Computed values

AlPtZr [P$\bar{6}$2m] / PBEsol / heat of formation -1.06 eV per atom